Computed values

formula, space group, system, functional, remark, work function Φ [eV]
CoMn3, "P4/mmm, tetragonal", "(110) surface plane, 7.9 Å thick", r2SCAN meta-GGA, doubtful, 4.41
PtGdSi, "I41md, tetragonal", "(110) surface plane, 4.3 Å thick", HISS, -, 3.63
Ni5GeS2, I4/mmm, "sheet, 1 layer", HISS, -, 5.80
Li3OsO4, C2/m, "(010) surface, 7.2 Å film", r2SCAN+D3(BJ), not the ground state, 4.93
Al2ZnAu8, "P-1, triclinic", "(100) surface plane, 9.0 Å thick", HSE06 hybrid DFT, "doubtful: the cells may differ in a second way, such as a distortion that only some of them made, so their differences needn't come from the stated change", 4.61
CrBaS2, "P4/nmm, tetragonal", "(100) surface plane, 6.8 Å thick", r2SCAN meta-GGA, -, 3.31
AuLa2Ge, -, "thin (110)-oriented layer, roughly 10 angstroms thick, using the ordered phase's crystallographic axes, outermost lanthanum atoms replaced by lutetium", GGA-PBEsol, -, 3.70
vanadium aluminium carbide, -, "thin (11-20)-oriented layer, roughly 7 angstroms thick, using the ordered phase's crystallographic axes, outermost aluminum atoms replaced by tin", HSE06 hybrid DFT, -, 3.79
GaInPd2, "P4/mmm, tetragonal", "(110) surface plane, 8.7 Å thick", HSE06 hybrid DFT, -, 4.53
Ag2Ba4N, -, "thin (010)-oriented layer, roughly 12 angstroms thick, using the ordered phase's crystallographic axes, outermost barium atoms replaced by strontium", GGA-PBEsol, -, 2.40
Sn4Au2PdCo, "C2/m, monoclinic", "(010) surface plane, 4.1 Å thick", WC, -, 4.36
Al4Cu2Co, "R-3m, rhombohedral", "(11-20) surface plane, 5.5 Å thick", GGA-PBEsol, -, 4.35
LuPo, Fm-3m, "(110) surface, 6.5 Å film", GGA-PBEsol, -, 3.35
CoRuMgSi, "F-43m, cubic", "(110) surface plane, 8.2 Å thick", HISS, -, 4.02
GaNiRh2Sc4, "R-3m, rhombohedral", "(10-10) surface plane, 5.2 Å thick", GGA-PBEsol, -, 3.43
VSn3S3Se5, Pm, "sheet, 1 layer", optPBE-vdW, -, 5.79
InRh4Mg5, "P4/mmm, tetragonal", "(110) surface plane, 8.8 Å thick", r2SCAN meta-GGA, -, 4.25
Au4YLa, -, "thin (101)-oriented layer, about 10 Å thick, with silver in place of the outermost gold", HSE06 hybrid DFT, -, 3.91
Pd2CoHf6, "Amm2, orthorhombic", "(010) surface plane, 6.9 Å thick", HSE06 hybrid DFT, -, 4.00
NbTi2, "I4/mmm, tetragonal", "(001) surface plane, 8.7 Å thick", HISS, -, 3.36
Ir2In3, P-3m1, "(0001) surface, 22.0 Å film", v2-sregTM, -, 4.33
lithium ozonide, "Imm2, orthorhombic", "(010) surface plane, 9.9 Å thick", optB88-vdW, -, 6.70
Hf3C2N, "P-3m1, trigonal", "(10-10) surface plane, 11.2 Å thick", HSE06 hybrid DFT, -, 4.53
Al3Cr2, "P4132, cubic", "(001) surface plane, 12.9 Å thick", GGA-PBEsol, doubtful, 4.34